DFT results

When the reaction Al(C2H5)3* + ScBr3* → Al(C2H5)3Br* + ScBr2* on the Al/Sc-terminated Al3Sc(111) surface is calculated with harmonic transition-state theory on RPBE//rev-vdW-DF2 (remark: the saddle is only one stage's, and another may be higher; DFT didn't follow the whole path), the log10 of the forward rate coefficient in s⁻¹ per surface site at 200 °C, for unit coverages of the reactants is -3.2, the log10 of the forward rate coefficient in s⁻¹ per surface site at 300 °C, for unit coverages of the reactants is -0.7, the log10 of the forward rate coefficient in s⁻¹ per surface site at 400 °C, for unit coverages of the reactants is 1.1 and the log10 k_b (s⁻¹ per site, unit coverages) at 300 °C is 5.9.
We ran r²SCAN on interstitial B at the coincidence interface of Si-terminated CoSi2(111) with Si-terminated 3C-SiC(111) (one solute atom per 1.10 nm², matched at 9:13 surface cells, rotated by 13.9°, SiC strained by 1.5% and 1.5%) (remark: this method missed its lab check; an idealized interface, with no sites tried inside the SiC) and found that its Rice-Wang change in work of separation per solute atom, solute on the CoSi2 fracture surface (negative if embrittling) is 0.93 eV and its shift in the work of separation per unit interface area due to segregation, for cleavage leaving the solute on CoSi2 is 0.14 J m-2.
We ran HSE06 on r2SCAN geometries on an O atom (bonded to 3 In and 1 Zn at 1.96 to 2.18 Å) in amorphous In-Ga-Zn oxide (In:Ga:Zn = 2:2:1) (defect-free, quenched sample 8) (remark: such values missed their lab check; a learned potential made the glass) and found that its ¹⁷O quadrupolar coupling constant C_Q is 1.21 MHz.
We ran HSE on AlN (wurtzite), B content 16.7% of all cation sites, B in alternate (0001) layers only (unstrained Al40B8N48 supercell) (remark: this method missed its lab check) and found that its computed band gap E_g (counting any defect levels) is 4.94 eV.
When the reaction Si-H* + EtOH → Si-OEt* + H2 (EtOH = ethanol) on H-terminated Si(100)-(2×1), one H per surface dimer atom (in-plane cell area 1.18 nm²) is calculated with optB88-vdW//r2SCAN+rVV10 (remark: not checked against measurements), the ΔE, separated reactants → adsorbed products is -1.00 eV, the reaction energy between isolated reactants and isolated products is -0.92 eV and the by-product desorption energy is 0.08 eV.
When the reaction Zr-O + H2O → Zr-OH + H-O of one molecule with one Zr-O bond in a-ZrSiO4 (at one 1.99 Å bond picked as typical, with the attacked Zr bonded to 8 O, and the leaving O to 1 Si and 1 Zr at an angle of 160° to the bond, before the molecule comes) is calculated with r2SCAN+rVV10 (remark: a learned potential made the glass), the partial charge of the attacked zirconium from Bader analysis is 2.69 e and the Bader charge q(O) of the leaving atom is -1.47 e.
When an In atom (bonded to 5 O and 1 H; to 6 O without the defect; 2.17 Å from the defect) at an O vacancy holding one H (charge +1; as H on metal; the missing O was bonded to 4 In; nearest metals In at 2.2 Å, In at 2.2 Å, In at 2.4 Å, In at 2.6 Å and In at 3.6 Å) in amorphous In2O3 is calculated with HSE06 on r2SCAN geometries (remark: such values missed their lab check, which had only other elements; a learned potential made the glass; includes a lasting rearrangement of the glass), the ¹¹⁵In quadrupolar coupling constant C_Q is 266 MHz.
When Rh(CH3)F5(ads) → RhF5(ads) + CH3(ads) on Rh(111) is calculated with rev-vdW-DF2 (remark: this method missed its lab check; a much lower path may exist), the transition-state energy relative to the adsorbed reactant is 1.35 eV.
When the gas-phase DI channel e⁻ + AlCl(OH) → 2e⁻ + Al(OH)⁺ + Cl is calculated with ωB97M-V//ωB97X-D3(BJ) (remark: not checked against measurements), the thermochemical reaction threshold ΔE(0 K) is 11.90 eV.
When a polar o-phase (Pca21) ZrO2 (101) film with 8 layers of metal ions and vacuum on both sides (polar axis [001], H2O-covered surfaces (4 H2O/37 Å² each)) is calculated with r2SCAN on r2SCAN+rVV10 geometries (remark: not checked against measurements), the ΔE_bulk of the parent phase relative to the m-phase (P21/c) is 50.0 meV per cation.
When the aqueous half-reaction [Co(OH)4(H2O)2]⁻ + H⁺ + e⁻ ⇌ [Co(OH)3(H2O)]⁻ + 2 H2O is calculated with PBE0-D3(BJ)/SMD//B3LYP-D4 with no outer waters (remark: the same calculation in ωB97M-V/SMD missed its lab check; the method's mean absolute error on like measurements is 0.38 V), the standard half-cell reduction potential versus SHE is 1.96 V.
We ran PBE0-D3(BJ)/SMD//B3LYP-D4 with no outer waters and a literature proton hydration energy on the aqueous half-reaction [MoOF4(H2O)] + e⁻ ⇌ [MoOF4(H2O)]⁻ (remark: the same calculation in ωB97M-V/SMD missed its lab check; the method's mean absolute error on like measurements is 0.38 V) and found that its standard half-cell reduction potential versus SHE is 0.92 V.